Calculated properties

crystal & space group & method & result \\
\hline
orthorhombic NbNiB$_3$ & Cmcm & r²SCAN & CIE L* 79; CIE a* -2; CIELAB yellow-blue coordinate b* 4; C*$_{ab}$ 4 \\
ZrTiIr₂Bi₂ & Pm & r²SCAN & energy spacing of the two uppermost valence bands 0.00 eV \\